{"compound": "IrTa4", "space_group": "I4/m", "system": "Cu_Ir defect, 1 in 5", "method": "LDA", "average DOS within approximately ±0.4 eV of the Fermi level [states/eV per atom]": 0.731}